Simulation summary

compound & space group & functional & result \\
\hline
Hf2TiAlC & P4/mmm & r2SCAN & density of states at the Fermi level with spin-orbit coupling 0.58 per eV per atom; atomization energy per atom with SOC 6.17 eV atom⁻¹ \\
SrZn$_2$Al$_2$ & P4/mmm & r2SCAN & theoretical E$_{gap}$ 0.0 eV \\
La$_5$Si$_2$BO$_{13}$ & Pm & HSE06 & theoretical E$_{gap}$ 6.1 eV \\
KInCl3 & P-3 & r2SCAN+rVV10 & valence-band separation E$_{v1}$ − E$_{v2}$ 0.02 eV \\
Na$_2$CuSi$_4$O$_{10}$ & P$\bar{1}$ & r2SCAN & elastic tensor component C$_{24}$ 5.0 GPa; elastic tensor component C$_{25}$ 5.4 GPa; elastic tensor component C$_{26}$ -8.4 GPa; elastic tensor component C$_{34}$ 5.6 GPa; elastic tensor component C$_{35}$ 15.9 GPa; elastic tensor component C$_{36}$ -3.9 GPa \\
Li4Sc3AlSe8 & R-3m & r2SCAN shifted to the HSE06 gap & refractive index perpendicular to the c axis at 589 nm 3.11; refractive index at 589 nm for light polarized along c 2.71 \\
Tl$_3$TaSe$_3$S & R3m & r2SCAN shifted to the HSE06 gap + spin-orbit coupling & theoretical blueshift of the absorption onset from the bandgap 0.23 eV; photon energy at which the direct absorption coefficient reaches 10 μm⁻¹ 2.85 eV; direct-transition absorption coefficient α(589 nm) 0.00 per μm; ideal solar cell efficiency η (thickness L = 0.5 μm, direct absorption) 11.8 % \\
Ra$_3$Mg$_2$Sb$_4$ & C2/m & r2SCAN+rVV10 & interband ε$_2$ at 3 eV 13; interband ε$_2$ at 5 eV 8.0 \\
Rb$_2$Tl$_2$Se$_2$S & C2/m & r2SCAN+rVV10 & formation energy per atom -0.8 eV atom⁻¹ \\
C$_8$H$_{14}$AgNO$_5$S & P$\bar{1}$ & r2SCAN + spin-orbit coupling & valence-band spin-splitting energy 0.00 meV; valence-band spin-splitting coefficient α 0.00 eV Å; conduction-band spin splitting 0.00 meV; spin-splitting coefficient α for conduction electrons 0.00 eV Å \\
BN$_2$S$_2$OF$_7$ & P2$_1$/m & r2SCAN+rVV10 & electron m* at 2° relative to [10$\bar{1}$] 1.0 mₑ; effective electron mass in the b direction 1.4 mₑ; electron m* at 21° relative to [101] 1.5 mₑ \\
CuRuO$_3$ & Im$\bar{3}$ & r2SCAN+U & atomic volume 10 Å³ per atom \\